Calculated properties

r²SCAN gives Sc5MnPd4 (P4/mmm) a calculated E_gap of 0.00 eV.

HSE gives BaCoGa6 (P4/mmm) a calculated E_gap of 0.00 eV.